ClGa3Na4O12Si3 sodalite by r²SCAN -> volume 16 Å³/atom
Ir7Mg4Si6 in Im-3m, #229 by r²SCAN -> volume 15 Å³/atom
ordered PdGe0.5Si0.5 in Pmn21, #31 by r²SCAN -> volume 15 Å³/atom
CuKMnS2 in Cmme, #67 by r²SCAN -> volume 22 Å³/atom
NaGa2UI8 in P2/m by r2SCAN+U -> volume 40 Å³/atom
Mg4MnTa3N8 in R-3m by r²SCAN -> volume 10 Å³/atom
K4P2PtS8 in P-1, #2 by r2SCAN+rVV10 -> volume 25 Å³/atom
Ba6AuP2 in C2/m by r2SCAN+rVV10 -> volume 48 Å³/atom
Sr4MgIn in P4/mmm by r²SCAN -> volume 42 Å³/atom
BaIrZn3 in P4/nmm, #129 by r²SCAN -> volume 23 Å³/atom
Al2Pt3Sc in P63/mmc, #194 by r²SCAN -> volume 16 Å³/atom
Bi3Ga5O12 in Ia-3d, #230 by r²SCAN -> volume 12 Å³/atom
Ba3Hf2O9Pb in P-3m1, #164 by r²SCAN -> volume 15 Å³/atom
Sr2NpZrO6 in C2/m by r²SCAN -> volume 15 Å³/atom
C14H10IN in Cc, #9 by r2SCAN+rVV10 -> volume 11 Å³/atom
Al2SbSe4 in P4/nnc, #126 by r2SCAN+rVV10 -> volume 26 Å³/atom